Computed values

transition-state theory on RPBE with PBEsol's prefactor predicts that a single Rh adatom at an A step (with a square microfacet), with Bi in every second site of its edge, of Rh(111) (remark: the same calculation in r2SCAN+rVV10 missed its lab check on barriers; the adatom is metastable, as it's lower once it enters or rearranges the surface; the added element's arrangement is assumed) has a Γ_hop per path for step descent at 25 °C of 7.7e-06 s⁻¹, a Γ_hop per path for step descent at 100 °C of 0.024 s⁻¹, a Γ_hop per path for step descent at 250 °C of 230 s⁻¹ and a Γ_hop per path for step descent at 400 °C of 37000 s⁻¹.
r2SCAN predicts that a Zn atom (bonded to 4 O; 3.58 Å from the defect) at an O vacancy holding one H (charge +1; as H on metal; the missing O was bonded to 2 In and 1 Ga; nearest metals Ga at 2.0 Å, In at 2.1 Å, In at 2.7 Å, Ga at 3.0 Å and Zn at 3.3 Å) in amorphous InGaZnO₄ with a low mass density of 5.53 g cm⁻³ (remark: such values missed their lab check; a learned potential made the glass) has a nuclear quadrupole coupling constant C_Q of ⁶⁷Zn of -25.8 MHz and a quadrupolar asymmetry parameter ηQ of 0.39.